First-principles data

With binary-encounter-Bethe (BEB) theory on G0W0 levels//ωB97X-D3(BJ), we obtain for gaseous Sn(CH2tBu)Cl3 (name: trichloro(neopentyl)tin) (remark: not checked against measurements) an electron impact energy at maximum σ_ion of 70 eV.
With binary-encounter-Bethe (BEB) theory on G0W0 levels//ωB97X-D3(BJ), we obtain for gaseous MeOCH2CH2OMe (name: 1,2-dimethoxyethane) (remark: not checked against measurements) an electron impact energy at maximum σ_ion of 81 eV.
Calculations on gaseous ZnCl2(PMe3) (name: dichloro(trimethylphosphine)zinc) with binary-encounter-Bethe (BEB) theory on G0W0 levels//ωB97X-D3(BJ) (remark: not checked against measurements) yield an electron impact energy at maximum σ_ion of 72 eV.
Calculations on gaseous B(O)H (name: hydridooxoboron) with binary-encounter-Bethe (BEB) theory on G0W0 levels//ωB97X-D3(BJ) (remark: not checked against measurements) yield an electron impact energy at maximum σ_ion of 87 eV.
Calculations on gaseous MgCl(OSiMe3) (name: chloro(trimethylsiloxo)magnesium) with binary-encounter-Bethe (BEB) theory on G0W0 levels//ωB97X-D3(BJ) (remark: not checked against measurements) yield an electron impact energy at maximum σ_ion of 69 eV.
Calculations on gaseous Te(OMe) (name: methoxotellurium) with binary-encounter-Bethe (BEB) theory on G0W0 levels//ωB97X-D3(BJ) (remark: not checked against measurements) yield an electron impact energy at maximum σ_ion of 65 eV.
Calculations on gaseous Al(iPr)Cl2 (name: dichloro(isopropyl)aluminium) with binary-encounter-Bethe (BEB) theory on G0W0 levels//ωB97X-D3(BJ) (remark: not checked against measurements) yield an electron impact energy at maximum σ_ion of 68 eV.
With binary-encounter-Bethe (BEB) theory on Hartree-Fock orbitals with an ωB97M-V threshold, we obtain for gaseous GeH3(hmds) (name: (bis(trimethylsilyl)amino)germane) (remark: not checked against measurements) an electron impact energy at maximum σ_ion of 71 eV.